formula	case	method	remark	result
amorphous 1:2:1 indium-gallium-zinc oxide	Ga atom (bonded to 5 O; 3.86 Å from the defect) at an O vacancy with two H 2.2 and 4.7 Å away (charge +2; as one H on metal and a hydroxyl; the missing O was bonded to 2 In, 1 Ga and 1 Zn; the metals nearest to the vacant site are Zn at 2.0 Å, Ga at 2.1 Å, In at 2.5 Å, In at 2.9 Å and Ga at 3.2 Å)	LAK on r²SCAN geometries	such values missed their lab check; a learned potential made the glass	⁷¹Ga C_Q -12.3 MHz
amorphous 2:3:1 indium-gallium-zinc oxide	Ga atom (bonded to 4 O; to 5 O without the defect; 2.97 Å from the defect) at an O vacancy (charge 0; the missing O was bonded to 2 Ga and 1 Zn; nearest metals Ga at 1.5 Å, Zn at 1.8 Å, In at 2.5 Å, Ga at 3.0 Å and Zn at 3.2 Å)	HSE06 on r²SCAN geometries	such values missed their lab check; a learned potential made the glass	⁷¹Ga C_Q 20.8 MHz
amorphous In-Ga mixed oxide with a molar In-to-Ga ratio of 1:1	Ga atom (bonded to 4 O at 1.82 to 1.95 Å), defect-free, quenched sample 8	HSE06 on r²SCAN geometries	such values missed their lab check; a learned potential made the glass	⁷¹Ga C_Q 14.9 MHz
amorphous Ga-Zn oxide (Ga:Zn = 5:1)	Ga atom (bonded to 4 O at 1.75 to 1.91 Å), defect-free, quenched sample 4	DFT (r2SCAN)	such values missed their lab check; a learned potential made the glass	⁷¹Ga C_Q -25.9 MHz; η (EFG) 0.44
amorphous Ga-Zn oxide (Ga:Zn = 1:1)	Ga atom (bonded to 4 O; 3.40 Å from the defect) at an O vacancy with one H 2.8 Å away (charge -1; as H on metal; the missing O was bonded to 2 Ga and 1 Zn; the metals nearest to the vacant site are Ga at 1.5 Å, Zn at 1.9 Å, Ga at 2.1 Å, Zn at 3.3 Å and Ga at 3.4 Å)	HSE06 on r²SCAN geometries	such values missed their lab check; a learned potential made the glass; metals trap two of the electrons	⁷¹Ga C_Q -16.4 MHz
amorphous Ga-Zn mixed oxide with a molar Ga-to-Zn ratio of 2:1	Ga atom (with a share of the trapped electrons; neighbours O at 1.85, 1.86 and 1.86 Å; nearest metal Ga at 2.41 Å; 3.45 Å from the defect) at interstitial H (charge -1; as a hydroxyl; nearest metals Ga at 2.3 Å, Zn at 2.5 Å, Ga at 2.7 Å, Zn at 2.8 Å and Ga at 2.9 Å)	HSE06 on r²SCAN geometries	such values missed their lab check; a learned potential made the glass; metals trap two of the electrons	⁷¹Ga C_Q 13.1 MHz; η (EFG) 0.65
amorphous In-Ga mixed oxide with a molar In-to-Ga ratio of 1:5	Ga atom (bonded to 5 O; 3.16 Å from the defect) at an O vacancy holding one H (charge +1; as H on metal; the missing O was bonded to 3 Ga; nearest metals Ga at 1.5 Å, Ga at 1.9 Å, Ga at 3.4 Å, Ga at 3.6 Å and Ga at 3.6 Å)	DFT (r2SCAN)	such values missed their lab check; a learned potential made the glass; includes a lasting rearrangement of the glass; the sign means little, as η is near 1	⁷¹Ga C_Q -15.1 MHz; η (EFG) 0.97
amorphous 1:4:1 indium-gallium-zinc oxide	Ga atom (bonded to 4 O at 1.79 to 1.87 Å), defect-free, quenched sample 4	HSE06 on r²SCAN geometries	such values missed their lab check; a learned potential made the glass	⁷¹Ga C_Q -18.7 MHz
amorphous In-Ga mixed oxide with a molar In-to-Ga ratio of 1:2	Ga atom (bonded to 5 O at 1.83 to 2.00 Å), defect-free, quenched sample 4	HSE06 on r²SCAN geometries	such values missed their lab check; a learned potential made the glass	⁷¹Ga C_Q -14.4 MHz
amorphous Ga-Zn mixed oxide with a molar Ga-to-Zn ratio of 1:2	Ga atom (bonded to 4 O; 3.09 Å from the defect) at an O vacancy with one H 2.4 Å away (charge -1; as H on metal; the missing O was bonded to 1 Ga and 3 Zn; the metals nearest to the vacant site are Zn at 1.6 Å, Ga at 1.8 Å, Zn at 2.0 Å, Zn at 2.5 Å and Zn at 3.5 Å)	HSE06 on r²SCAN geometries	such values missed their lab check; a learned potential made the glass; metals trap two of the electrons, and in HSE06 such forms are almost never as stable as charge +1	⁷¹Ga C_Q 18.6 MHz
amorphous 3:2:1 indium-gallium-zinc oxide	Ga atom (bonded to 4 O; 3.96 Å from the defect) at interstitial H (charge -1; as H on metal; nearest metals Zn at 1.6 Å, In at 1.9 Å, In at 2.8 Å, Ga at 3.1 Å and In at 3.4 Å)	DFT (r2SCAN)	such values missed their lab check; a learned potential made the glass; usually not the lowest form at this charge; includes a lasting rearrangement of the glass	⁷¹Ga C_Q 16.4 MHz; η (EFG) 0.07
amorphous 5:1:6 indium-gallium-zinc oxide	Ga atom (with a share of the trapped electrons; neighbours O at 1.87, 1.93 and 2.10 Å; H at 1.82 Å; nearest metal In at 2.77 Å; 1.59 Å from the defect) at an O vacancy holding one H (charge -1; as H on metal; the missing O was bonded to 2 In and 1 Ga; nearest metals Ga at 1.6 Å, In at 1.7 Å, In at 2.4 Å, Zn at 3.3 Å and Zn at 3.7 Å)	HSE06 on r²SCAN geometries	such values missed their lab check; a learned potential made the glass; it may ionize in a larger cell; metals trap two of the electrons, and in HSE06 such forms are almost never as stable as charge +1	⁷¹Ga C_Q -11.7 MHz; η (EFG) 0.57
non-crystalline Ga₂O₃	Ga atom (bonded to 5 O; 3.25 Å from the defect) at an O vacancy (charge 0; the missing O was bonded to 3 Ga; nearest metals Ga at 1.7 Å, Ga at 1.7 Å, Ga at 2.1 Å, Ga at 3.1 Å and Ga at 3.2 Å)	LAK on r²SCAN geometries	such values missed their lab check; a learned potential made the glass	⁷¹Ga C_Q 17.9 MHz
amorphous 3:1:1 indium-gallium-zinc oxide	Ga atom (bonded to 4 O at 1.83 to 1.99 Å), defect-free, quenched sample 7	HSE06 on r²SCAN geometries	such values missed their lab check; a learned potential made the glass	⁷¹Ga C_Q 21.2 MHz
a-InGaZnO₄ (cooling rate 3 K/ps)	Ga atom (bonded to 4 O; 3.86 Å from the defect) at an O vacancy with one H 3.7 Å away (charge -1; as H on metal; the missing O was bonded to 1 In, 1 Ga and 2 Zn; the metals nearest to the vacant site are Ga at 1.2 Å, Ga at 1.7 Å, Ga at 2.8 Å, Zn at 3.0 Å and In at 3.3 Å)	HSE06 on r²SCAN geometries	such values missed their lab check; a learned potential made the glass; it may ionize in a larger cell; metals trap two of the electrons, and in HSE06 such forms are almost never as stable as charge +1; the sign means little, as η is near 1	⁷¹Ga C_Q -11.2 MHz
amorphous 2:1:3 indium-gallium-zinc oxide	Ga atom (bonded to 4 O; 3.87 Å from the defect) at interstitial H (charge -1; as H on metal; nearest metals Zn at 1.9 Å, In at 1.9 Å, Zn at 2.1 Å, Zn at 2.2 Å and In at 3.4 Å)	LAK on r²SCAN geometries	such values missed their lab check; a learned potential made the glass; usually not the lowest form at this charge; includes a lasting rearrangement of the glass	⁷¹Ga C_Q 16.3 MHz
amorphous 1:3:2 indium-gallium-zinc oxide	Ga atom (bonded to 5 O; to 4 O without the defect; 3.24 Å from the defect) at an O vacancy (charge 0; the missing O was bonded to 2 In, 1 Ga and 1 Zn; nearest metals In at 1.8 Å, Zn at 1.9 Å, In at 2.3 Å, Zn at 3.2 Å and Ga at 3.2 Å)	HSE06 on r²SCAN geometries	such values missed their lab check; a learned potential made the glass; includes a lasting rearrangement of the glass	⁷¹Ga C_Q 37.5 MHz
amorphous 3:1:2 indium-gallium-zinc oxide	Ga atom (bonded to 4 O; 3.77 Å from the defect) at interstitial H (charge -1; as H on metal; nearest metals Zn at 1.6 Å, Zn at 1.8 Å, Zn at 3.0 Å, Zn at 3.6 Å and Ga at 3.7 Å)	HSE06 on r²SCAN geometries	such values missed their lab check; a learned potential made the glass; usually not the lowest form at this charge; includes a lasting rearrangement of the glass	⁷¹Ga C_Q 12.5 MHz